Computed values

WReS2Se2 (space group #187), at a pressure of 6 GPa | DFT (PBEsol) (remark: doubtful) | density of states at the Fermi level: 0.651 states/eV per atom
NbPtS2Se2 (space group #10) | PBE+D3(BJ) | density of states at the Fermi level: 0.727 states/eV per atom